Computed values

Crystal, Case, Theory, Remark, Result
amorphous form of InGaZnO4, "24 In atoms, melt-quench model no. 8, without defects", r2SCAN with semicore states, "such values missed their lab check, which had only other elements; a learned potential made the glass", mean absolute ¹¹⁵In quadrupolar coupling constant C_Q over all sites 246 MHz; mean absolute ¹¹⁵In quadrupolar coupling constant C_Q over the 8 sites coordinated by 5 O atoms 298 MHz; mean absolute ¹¹⁵In quadrupolar coupling constant C_Q over the 15 sites coordinated by 6 O atoms 211 MHz
isolated system of one neutral sulfur atom and one neutral gold atom, "lowest-energy electronic solution found, classical scattering integral over the repulsive part of the pair potential, energy as ECM", scalar-relativistic LDA, not checked against measurements, momentum-transport cross section for collisions at 100 eV 4.02 Å²; momentum-transport cross section for collisions at 300 eV 2.58 Å²; momentum-transport cross section for collisions at 1000 eV 1.41 Å²; momentum-transport cross section for collisions at 3000 eV 0.720 Å²
(NH2 + H)/Si(100)-(2×1) at one pair per dimer with all NH2 along the same edge of the row, "reaction N-H* + AlMe2(OiPr) → N-AlMe(OiPr)* + CH4 (first ligand exchange), computational cell spanning 1.18 nm^2", HSE06-D3(BJ)//r2SCAN+rVV10, "its k-points omit Γ, so the gap may be too wide", energy of the slab's lowest unoccupied state relative to the vacuum level after reaction and removal of any gas-phase product -2.42 eV
"amorphous SiO2 after drying, with 1.4 free OH/nm² and exposed, strained Si centers", "surface O atom (bonded to H and Si, and to B of the adsorbate; 0.3 Å below the adsorbate-free surface's top heavy atom) beside intact adsorbed BCl3, coverage 0.69 × 10¹⁴ cm⁻²", r2SCAN+rVV10, "one small patch, and a learned potential made the glass; the surface is metastable, as it has a lower form; at best metastable, as a reacted form is lower", O–H bond length 0.97 Å; O–Si bond length 1.70 Å; O–B bond length to the adsorbate 1.63 Å
gas-phase dissociative electron attachment e⁻ + CHF2CH2 → CH2=CF2 + H⁻, "parent molecule: 2,2-difluoroethyl radical", CCSD(T)//ωB97X-D3(BJ), not checked against measurements, minimum energy thermochemically required for the reaction at 0 K 0.79 eV
hydroxylated m-HfO2(-111) with terminal and bridging OH coverages of 2.3 and 2.3 nm⁻², "F atom (in F5W; bonded to W; F-W 1.84 Å) of the adsorbed product of the step O-H* + WF6 → O-WF5* + HF, coverage 0.76 × 10¹⁴ cm⁻²", PBEsol ΔSCF on r2SCAN+rVV10 geometries, "its lab check passed, but had no case like this; the product may have lower forms", F 1s XPS binding energy referred to the vacuum level of the surface before adsorption and calibrated to a single measured peak 690.23 eV
the gas-phase reaction V(NMe2)4 + HF → VF(NMe2)3 + HNMe2, -, PBE0-D3(BJ), -, "transition-state imaginary wavenumber (magnitude) 230 cm-1; r‡(F···H), breaking 1.182 Å; r‡(V···N), breaking 2.007 Å; length of the incipient N-H bond at the first-order saddle point 1.215 Å; length of the incipient V-F bond at the first-order saddle point 2.791 Å"
BHN(CH3)2* → BN(CH3)2* + H* on Mo(321), -, RPBE//rev-vdW-DF2, -, "forward barrier Ea,fwd, referenced to the adsorbed reactant 0.16 eV"